Computed values

When monoclinic Zn<sub>2</sub>Sn<sub>2</sub>Bi<sub>3</sub>As in C2, monoclinic is calculated with HSE06, the formation energy per atom is 0.0 eV/atom.

When LuY₂La₃Sb₃As₃ in Cm, no. 8 is calculated with HSE06, the N(E) within ~0.4 eV of E<sub>F</sub> is 0.094 states/eV per atom.

When DyIrSi3 in I4mm (+1% uniaxial strain along [100]) is calculated with HSE06, the calculated electronic band gap is 0.0 eV.

We ran HSE06 on monoclinic Al<sub>2</sub>TeSe in C2, monoclinic and found that its N(E) within ~0.4 eV of E<sub>F</sub> is 0.343 states/eV per atom and its energy relative to the composition-weighted average of AlTe and AlSe in their Fm-3m forms is 15.51 meV per atom.

We ran WC on hexagonal YTeH in P6<sub>3</sub>/mmc, hexagonal (remark: without LO-TO splitting) and found that its highest phonon wavenumber at q = 0 (without LO–TO splitting) is 956 cm⁻¹.

We ran PET-OMat-S (machine-learned potential) on Ti2WZn in Fm-3m and found that its bulk modulus B is 142 GPa.

We ran SCAN0 on cubic LiAgTe in F-43m, cubic and found that its mean atomic volume is 22 Å^3/atom.

When BCT-ZnO is calculated with PBEsol (remark: doubtful), the relative permittivity ε<sub>r</sub> (electronic contribution, averaged over directions) is 5.024, the average lattice thermal conductivity at 300 K is 24.71 W/m·K, the κ<sub>ph</sub>(300 K) perpendicular to the c axis is 23.20 W/m·K, the c-axis lattice thermal conductivity at 300 K is 27.73 W/m·K, the isotropic average of the lattice thermal conductivity tensor at 300 K in the absence of isotopic disorder is 26.39 W/m·K and the n<sub>avg</sub> (long-wavelength limit, mean over directions) is 2.241. Experimentally, ZnO (P63mc) has a thermal conductivity of 54 W/(m K) (single crystal, along c, 300 K) and a refractive index of 2.02. Experimentally, ZnO (wurtzite, P63mc) has an electronic permittivity of 3.72 (low temperature), a thermal conductivity of 60 W/(m K) (300 K) and a thermal conductivity of 60 W/(m K) (in the basal plane).

We ran PBEsol on orthorhombic ScYN<sub>2</sub> in Pmm2, orthorhombic and found that its bulk modulus B is 187 GPa.

When SrMgCu2Ag2 in P-3m1 is calculated with r²SCAN, the mean atomic volume is 21 Å^3/atom.

We ran PET-MAD-S 1.6 (machine-learned potential) on cubic Pt<sub>3</sub>Cd in Pm-3m, cubic (+1.6% biaxial strain parallel to (001), zero out-of-plane strain) and found that its strain-induced change in total energy is 9.046 meV per atom and its average in-plane stress (σ<sub>xx</sub> + σ<sub>yy</sub>)/2 (tensile > 0) is 5.372 GPa.

We ran r²SCAN on rhombohedral In<sub>4</sub>AlPAs<sub>4</sub> in R3m, rhombohedral and found that its formation energy per atom is -0.4 eV/atom.

When orthorhombic Sr<sub>2</sub>CdAsSb in Cmc2<sub>1</sub>, orthorhombic (+1.5% biaxial strain parallel to (010), zero out-of-plane strain) is calculated with r²SCAN, the minimum optical phonon frequency ω<sub>min</sub> at the Γ point (imaginary modes negative) is 50.66 cm⁻¹.

When ZnAg3 in Pm-3m is calculated with rVV10 (remark: without LO-TO splitting), the highest phonon wavenumber at q = 0 (without LO–TO splitting) is 162 cm⁻¹.

We ran HSE06 on tetragonal MgHfGa<sub>2</sub> in P4/mmm, tetragonal and found that its mean atomic volume is 18 Å^3/atom.

When tetragonal Rh<sub>5</sub>CuAl<sub>4</sub> in P4/mmm, tetragonal is calculated with PBEsol, the bulk resistivity at room temperature is 9 μΩ-cm.

We ran vdW-DF-cx on trigonal Hf<sub>2</sub>SnVSe<sub>8</sub> in P3m1, trigonal (remark: doubtful: it includes the strain energy of another functional's geometry) and found that its formation energy per atom is -0.9 eV/atom.

When orthorhombic W<sub>2</sub>CSi in Imm2, orthorhombic is calculated with r²SCAN, the a-axis lattice constant is 2.980 Å, the lattice constant b is 6.539 Å, the length of lattice vector c is 5.246 Å, the calculated density is 13.25 g/cm^3 and the avg. NN distance r<sub>NN</sub> is 2.276 Å.

When wurtzite CdO is calculated with r²SCAN, the calculated density is 6.562 g/cm^3, the avg. NN distance r<sub>NN</sub> is 2.190 Å, the a-axis lattice constant is 3.652 Å, the length of lattice vector c is 5.627 Å and the avg. NN distance at the Cd site (4 neighbors) is 2.198 Å. When CdO (Fm-3m) is measured, the density is 8.15 g/cm³ (293 K, crystalline).

We ran PET-MAD-S 1.6 (machine-learned potential) on LaCuSn in P63mc (remark: doubtful: it relaxed to a cell whose proportions differ from the given one's by over 8%) and found that its bulk modulus B is 65 GPa.

We ran PBEsol on rhombohedral Li<sub>4</sub>HgP<sub>2</sub> in R-3m, rhombohedral and found that its mean atomic volume is 19 Å^3/atom.

We ran r²SCAN on OsAlO4 in P21/c and found that its total magnetic moment per atom is 0.2 Bohr magnetons per atom.

When cubic CdY<sub>3</sub>C in Pm-3m, cubic is calculated with AM05, the mean atomic volume is 23 Å^3/atom.

We ran PBEsol on monoclinic Cs<sub>4</sub>Cu<sub>4</sub>Te<sub>3</sub>Se in Cm, monoclinic and found that its minimum optical phonon frequency ω<sub>min</sub> at the Γ point (imaginary modes negative) is 13.79 cm⁻¹, its relative permittivity ε<sub>r</sub> (electronic contribution, averaged over directions) is 4.878 and its n<sub>avg</sub> (long-wavelength limit, mean over directions) is 2.209.